r2SCAN+rVV10 gives CeAgCl6 (space group C2/m) a computed min. direct gap of 0.63 eV.
HSE06 predicts that ordered Li2Se0.8S0.2 (space group R-3m) has a computed min. direct gap of 4.46 eV, a computed band gap including spin-orbit coupling of 3.68 eV and a computed Eg^dir (with SOC) of 4.32 eV.